Calculated properties

[r²SCAN molecular dynamics] H/Si0.5Ge0.5(100)-(2×1) at a coverage of 1 H per dimer atom, recoil ejection of H from the surface, single trajectory, H bonded to 1 surface Si atom and 0.08 Å lower than the highest atom, given 3.707 eV of kinetic energy along the outward normal, 1.22 nm² supercell, T = 0 K: magnetization integrated over the atomic spheres of the H at 2.13 fs = 0.00 Bohr magnetons, magnetization integrated over the atomic spheres of the H at 4.91 fs = 0.00 Bohr magnetons, magnetization integrated over the atomic spheres of the H at 9.06 fs = 0.32 Bohr magnetons, magnetization integrated over the atomic spheres of the H at 14.97 fs = 0.36 Bohr magnetons